{"formula": "Se3 Te1 Ti1 Zr1", "sg": "P3m1, trigonal", "xc": "r2SCAN+rVV10", "formation energy [eV atom⁻¹]": -1.3}
{"formula": "Cu1 In1 Pt2", "sg": "Cmmm, orthorhombic", "xc": "rev-vdW-DF2", "formation energy [eV atom⁻¹]": -0.3}